r2SCAN+rVV10 gives trigonal Cl6InMgNp (P-31c) a ΔHf of -2.00 eV atom⁻¹.

r2SCAN+rVV10 gives orthorhombic BaCuLaSSeTe (Pnma) an average QTAIM atomic volume of Ba of 26.1 Å³, an average QTAIM atomic volume of La of 22.2 Å³, an average QTAIM atomic volume of Cu of 14.9 Å³, an average QTAIM atomic volume of Te of 38.9 Å³, an average QTAIM atomic volume of Se of 31.6 Å³ and an average QTAIM atomic volume of S of 27.8 Å³.

r2SCAN+U predicts that triclinic Ag2Cl8KNp (P-1) has an average QTAIM atomic volume of K of 23.0 Å³, an average QTAIM atomic volume of Ag of 19.8 Å³, an average QTAIM atomic volume of Np of 18.2 Å³ and an average QTAIM atomic volume of Cl of 32.2 Å³.

DFT-r2SCAN gives cubic H4MnRh3 (Pm-3m) a 450 nm reflectance of 58 %, a 550 nm reflectance of 58 %, a 633 nm reflectance of 57 % and a 650 nm reflectance of 56 %.